Computed values

α-cristobalite SiO2(101) with 4.9 single silanols per nm², surface O atom (bonded to Si, and to Hf of the adsorbate; 0.3 Å below the adsorbate-free surface's top heavy atom) beside the adsorbed product of the step O-HfCl3* + H2O2 → O-HfCl2(OOH)* + HCl (earlier: HfCl4 binds at O-H and loses Cl as HCl), coverage 0.61 per nm²
functional: PBEsol ΔSCF on r2SCAN+rVV10 geometries
remark: its lab check passed, but had no case like this; the product may have lower forms
E$_{B}$(O 1s) (adsorbate-free surface E$_{vac}$ = 0, calibrated to one experimental line): 537.33 eV
XPS chemical shift of O 1s from the substrate component: -0.61 eV

bare Cu(111), O atom (bonded to H and C) of intact adsorbed HCOOH, coverage 1.14 per nm²
functional: PBEsol ΔSCF on r2SCAN+rVV10 geometries
binding energy E$_{b}$ of the oxygen 1s level with respect to the Fermi energy after calibration to one experimental line: 533.51 eV

bare amorphous InGaZnO$_{4}$ substrate, surface O atom (bonded to 2 Ga, and to Hf of the adsorbate; 0.2 Å below the adsorbate-free surface's top heavy atom) beside intact adsorbed HfCp(NMe2)3, coverage 0.86 per nm²
functional: r2SCAN ΔSCF on r2SCAN+rVV10 geometries
remark: its lab check passed, but had no case like this; one small patch, and a learned potential made the glass
E$_{B}$(O 1s) (adsorbate-free surface E$_{vac}$ = 0, calibrated to one experimental line): 535.93 eV
XPS chemical shift of O 1s from the substrate component: -0.10 eV
initial-state contribution to the O 1s core-level shift relative to the substrate peak: -0.17 eV
final-state (screening) contribution to the O 1s binding energy shift from the substrate line: 0.07 eV

hydroxyl-covered anatase TiO$_{2}$(001) with a terminal OH density of 4.7 × 10¹⁴ cm⁻², surface O atom (bonded to H and Ti; accepting an H bond from O, donating an H bond to O; 0.1 Å below the surface's top heavy atom; O-Ti 1.77 Å; one of 3 alike)
functional: HSE06 ΔSCF on r2SCAN+rVV10 geometries
remark: the real surface's full reconstruction is left out
O 1s BE (vs. E$_{vac}$, one-point calibration to experiment): 536.19 eV
XPS chemical shift of O 1s from the substrate component: 0.44 eV

bare C54-TiSi2(001), O atom (bonded to Si and Ti of the surface) of reacted N2O (split into N2 (on Ti) and O (on Si and Ti)), coverage 0.64 per nm²
functional: RPBE ΔSCF on r2SCAN+rVV10 geometries
remark: its lab check passed, but had no case like this; the thin slab distorts; the surface is metastable, as it has a lower form; other products may be lower
binding energy E$_{b}$ of the oxygen 1s level with respect to the Fermi energy after calibration to one experimental line: 529.86 eV

W(001)/o-Hf$_{0.5}$Zr$_{0.5}$O$_{2}$/W(001) capacitor, O atom (bonded to 1 Hf at 2.10 Å and 2 Zr at 2.12 to 2.17 Å; 3.9 Å into the orthorhombic Hf0.5Zr0.5O2 from the electrode's outer plane that the polarization points away from) in a stack
functional: r2SCAN ΔSCF
remark: atoms' shifts narrowly missed their lab check; one small model of the interface; the oxide's binding energies are probably too high
binding energy of the oxygen 1s core level from the Fermi energy, calibrated using one experimental line: 530.62 eV

clean Ru(0001), O atom (in C9H10O3Ru; bonded to C and Ru) of reacted tricarbonyl(2,3-dimethylbutadiene)ruthenium (split into C8H10O2Ru (on Ru) and CO (on Ru)), coverage 0.99 per nm²
functional: PBEsol ΔSCF on r2SCAN+rVV10 geometries
remark: its lab check passed, but had no case like this; other products may be lower
binding energy E$_{b}$ of the oxygen 1s level with respect to the Fermi energy after calibration to one experimental line: 530.73 eV

TiN(001)/m-HfO$_{2}$(010)/TiN(001) stack, O atom (bonded to 1 Ti at 2.02 Å and 2 Hf at 2.02 to 2.09 Å; 2.7 Å from the defect's centre; 2.0 Å into the monoclinic HfO2(010) from the electrode's outer plane) at C on O's site (2.2 Å into the monoclinic HfO2(010) from the electrode's outer plane) in a stack
functional: r2SCAN ΔSCF
remark: atoms' shifts narrowly missed their lab check; one small model of the interface; the stack has a lower, rebuilt form; includes a wider rearrangement of the stack; the oxide's binding energies are probably too high
binding energy of the oxygen 1s core level from the Fermi energy, calibrated using one experimental line: 530.38 eV

hydroxylated (-111) surface of monoclinic HfO$_{2}$ with 2.3 terminal and 2.3 bridging OH groups per nm², surface O atom (bonded to 2 Hf, and to Zn of the adsorbate; 0.7 Å below the adsorbate-free surface's top heavy atom) beside the adsorbed product of the step O-H* + ZnEt2 → O-ZnEt* + C2H6, coverage 0.76 per nm²
functional: HSE06 ΔSCF on r2SCAN+rVV10 geometries
remark: its lab check passed, but had no case like this; the product may have lower forms
E$_{B}$(O 1s) (adsorbate-free surface E$_{vac}$ = 0, calibrated to one experimental line): 535.12 eV
XPS chemical shift of O 1s from the substrate component: -0.07 eV

bare cubic TaN(100), distorted, O atom (bonded to 2 Ta of the surface; one of 2 alike) of reacted O3 (split into 3 × O (on Ta)), coverage 0.65 per nm²
functional: PBEsol ΔSCF on r2SCAN+rVV10 geometries
remark: its lab check passed, but had no case like this; the thin slab distorts; the surface is metastable, as it has a lower form; the slab is probably too thin, so it may be 0.4 eV off; other products may be lower
binding energy E$_{b}$ of the oxygen 1s level with respect to the Fermi energy after calibration to one experimental line: 530.26 eV

hydroxylated (0001) surface of α-Al$_{2}$O$_{3}$ with a bridging OH density of 15.3 nm⁻², surface O atom (bonded to H and 2 Al, and to Al of the adsorbate; donating 2 H bonds to O; level with the adsorbate-free surface's top heavy atom; one of 3 alike) beside intact adsorbed AlBr3, coverage 0.73 per nm²
functional: r2SCAN ΔSCF on r2SCAN+rVV10 geometries
remark: its lab check passed, but had no case like this
E$_{B}$(O 1s) (adsorbate-free surface E$_{vac}$ = 0, calibrated to one experimental line): 536.23 eV
XPS chemical shift of O 1s from the substrate component: 1.99 eV
initial-state contribution to the O 1s core-level shift relative to the substrate peak: 1.51 eV
final-state (screening) contribution to the O 1s binding energy shift from the substrate line: 0.48 eV

amorphous ZrO2 between TiN(001) electrodes, mean line of the regular O atoms 3 to 5.5 Å from the metal in the amorphous ZrO2 in a stack
functional: LAK ΔSCF on r2SCAN geometries
remark: one small model of the interface; the stack has a lower, rebuilt form; the oxide's binding energies are probably too high
binding energy of the oxygen 1s core level from the Fermi energy, calibrated using one experimental line: 530.83 eV

hydroxylated (010) surface of β-Ga$_{2}$O$_{3}$ with OH densities of 5.8 nm⁻² (terminal) and 5.8 nm⁻² (bridging), surface O atom (bonded to H and Ga, and to Hf of the adsorbate; 0.3 Å below the adsorbate-free surface's top heavy atom; one of 2 alike) beside the adsorbed product of the step O-H* + Hf(NEtMe)4 → O-Hf(NEtMe)3* + HNEtMe, coverage 0.73 per nm²
functional: PBEsol ΔSCF on r2SCAN+rVV10 geometries
remark: its lab check passed, but had no case like this; the product may have lower forms
E$_{B}$(O 1s) (adsorbate-free surface E$_{vac}$ = 0, calibrated to one experimental line): 536.65 eV
XPS chemical shift of O 1s from the substrate component: 0.88 eV

(0001) surface of 4H-SiC with every top-layer Si atom terminated by a single OH, surface O atom (bonded to H and Si, and to Al of the adsorbate; level with the adsorbate-free surface's top heavy atom; one of 3 alike) beside intact adsorbed AlCl3, coverage 1.02 per nm²
functional: PBEsol ΔSCF on r2SCAN+rVV10 geometries
remark: its lab check passed, but had no case like this; an idealized termination
E$_{B}$(O 1s) (adsorbate-free surface E$_{vac}$ = 0, calibrated to one experimental line): 537.65 eV

O-covered Mo(110) (0.50 ML, threefold sites, 2×1), O atom (bonded to C) of intact adsorbed tricarbonyl(2,3-dimethylbutadiene)ruthenium, coverage 0.89 per nm²
functional: RPBE ΔSCF on r2SCAN+rVV10 geometries
remark: its lab check passed, but had no case like this; at best metastable, as a reacted form is lower
binding energy E$_{b}$ of the oxygen 1s level with respect to the Fermi energy after calibration to one experimental line: 532.73 eV

(111) surface of iridium with 25% of its fcc hollows occupied by oxygen in a 2×2 superstructure, surface O atom (bonded to Ir, and to C and Al of the adsorbate; 0.9 Å above the adsorbate-free surface's top heavy atom) beside reacted AlMe2Cl (split into CH3AlCl (on Ir and O) and CH3 (on O)), coverage 0.98 per nm²
functional: RPBE ΔSCF on r2SCAN+rVV10 geometries
remark: its lab check passed, but had no case like this; other products may be lower
binding energy E$_{b}$ of the oxygen 1s level with respect to the Fermi energy after calibration to one experimental line: 531.20 eV

bare TiN(100), O atom (bonded to C, and to Ti of the surface) of intact adsorbed CF3COOH, coverage 0.86 per nm²
functional: r2SCAN ΔSCF on r2SCAN+rVV10 geometries
remark: its lab check passed, but had no case like this; at best metastable, as a reacted form is lower
binding energy E$_{b}$ of the oxygen 1s level with respect to the Fermi energy after calibration to one experimental line: 531.70 eV

clean (10-10)-oriented GaN surface, O atom (in ClMoO2; bonded to Mo, and to Ga of the surface) of the adsorbed product of the step MoO2Cl2 → MoO2Cl* + Cl*, coverage 1.01 per nm²
functional: PBEsol ΔSCF on r2SCAN+rVV10 geometries
remark: its lab check passed, but had no case like this; the product may have lower forms; less sure, as electrons probably drifted into a level that the hole pulls down
E$_{B}$(O 1s) (adsorbate-free surface E$_{vac}$ = 0, calibrated to one experimental line): 535.78 eV

Si(100)-(2×1):H,OH with one of each on every dimer and all OH along the same edge of the row, surface O atom (bonded to Si, and to Zr of the adsorbate; 0.1 Å above the adsorbate-free surface's top heavy atom) beside reacted ZrCp(NMe2)3 (turned into C11H24N3Zr (with H from the slab, on O)), coverage 0.85 per nm²
functional: PBEsol ΔSCF on r2SCAN+rVV10 geometries
remark: its lab check passed, but had no case like this; other products may be lower
E$_{B}$(O 1s) (adsorbate-free surface E$_{vac}$ = 0, calibrated to one experimental line): 534.81 eV

monoclinic HfO2(001) between Ti3AlC(001) electrodes, added O atom (bonded to 2 Hf at 2.04 to 2.09 Å and 1 Ti at 2.41 Å; 2.1 Å into the monoclinic HfO2(001) from the electrode's outer plane) at interstitial O (2.1 Å into the monoclinic HfO2(001) from the electrode's outer plane) in a stack
functional: PBEsol ΔSCF on r2SCAN geometries
remark: atoms' shifts narrowly missed their lab check; one small model of the interface; includes a wider rearrangement of the stack; the stack's own moments are left out; the oxide's binding energies are probably too high
binding energy of the oxygen 1s core level from the Fermi energy, calibrated using one experimental line: 530.62 eV

clean Co(0001), O atom (in CO; bonded to C) of the adsorbed product of the step Ru(dmbd)(CO)3 → Ru(dmbd)(CO)2* + CO* (dmbd = 2,3-dimethylbutadiene), coverage 1.19 per nm²
functional: RPBE ΔSCF on r2SCAN+rVV10 geometries
remark: its lab check passed, but had no case like this; the product may have lower forms
binding energy E$_{b}$ of the oxygen 1s level with respect to the Fermi energy after calibration to one experimental line: 530.74 eV

Al$_{2}$O$_{3}$ on the As-terminated (001) face of In$_{0.5}$Ga$_{0.5}$As, mean line of the regular O atoms inside the amorphous Al2O3 in a stack
functional: r2SCAN ΔSCF on HSE06 geometries
remark: one small model of the interface; the alloy is an ordered stand-in
oxygen 1s core-electron binding energy (ref. In$_{0.5}$Ga$_{0.5}$As VBM, single-line experimental calibration): 532.39 eV

bare CoSi2(111), ending in a Si-Co-Si trilayer, O atom (in OH; bonded to H, and to Si and Co of the surface) of reacted CF3COOH (split into OH (on Co and Si) and C2F3O (on Co and Si)), coverage 0.91 per nm²
functional: RPBE ΔSCF on r2SCAN+rVV10 geometries
remark: its lab check passed, but had no case like this; other products may be lower
binding energy E$_{b}$ of the oxygen 1s level with respect to the Fermi energy after calibration to one experimental line: 531.94 eV

GaAs(110) with coadsorbed OH and H, one on each first-layer Ga and As atom, respectively, surface O atom (bonded to Ga, and to Si of the adsorbate; 0.1 Å below the adsorbate-free surface's top heavy atom) beside the adsorbed product of the step O-H* + SiMe3(NMe2) → O-SiMe3* + HNMe2, coverage 0.74 per nm²
functional: PBEsol ΔSCF on r2SCAN+rVV10 geometries
remark: its lab check passed, but had no case like this; the surface is metastable, as it has a lower form; the product may have lower forms
E$_{B}$(O 1s) (adsorbate-free surface E$_{vac}$ = 0, calibrated to one experimental line): 535.03 eV